CuAu-I-type GaSb₀.₅As₀.₅, +1.5% (100) biaxial strain by DFT-r2SCAN => elastic strain energy 4.832 meV atom⁻¹, ⟨σ∥⟩ (tension positive) 1.947 GPa
barium zirconium titanium oxide (Ba₃ZrTi₂O₉) (P4mm), +1% uniaxial deformation along [001], cell otherwise fixed by DFT-PBEsol => elastic strain energy 0.649 meV atom⁻¹, uniaxial stress σ (positive in tension) 1.665 GPa
yttrium scandium aluminum nitride (Y₃Sc₂Al₂N₇) (R3m), -1.5% equibiaxial strain in (0001), other strain components zero by PET-OMat-S (machine-learned potential) => elastic strain energy 7.818 meV atom⁻¹, ⟨σ∥⟩ (tension positive) -7.209 GPa
Ni-Cu compound NiCu₃ (Pmmm), -3.6% equibiaxial strain in (001), other strain components zero by DFT-PBE (remark: doubtful) => elastic strain energy 37.99 meV atom⁻¹
MoWS₂Se₂ (P-6m2), -0.5% axial strain in the [1-100] direction by PET-OMat-S+D3(BJ) (machine-learned potential) => elastic strain energy 0.279 meV atom⁻¹, uniaxial stress σ (positive in tension) -0.959 GPa
Cd7ZnS4Te4 (R3m), +3% uniaxial strain along [0001], other dimensions held by Stillinger-Weber (force field) => elastic strain energy 7.481 meV atom⁻¹, uniaxial stress σ (positive in tension) 2.759 GPa
gallium aluminum antimonide (Ga₅AlSb₆) (P3m1), -1.5% (11-20) biaxial strain by PET-OMAD-S+D3(BJ) (machine-learned potential) => elastic strain energy 4.006 meV atom⁻¹, ⟨σ∥⟩ (tension positive) -1.572 GPa
ordered Zr₀.₅Ti₀.₅O₂ (P2₁2₁2), -1.5% (010) biaxial strain by DFT-PBE => elastic strain energy 5.532 meV atom⁻¹, ⟨σ∥⟩ (tension positive) -4.916 GPa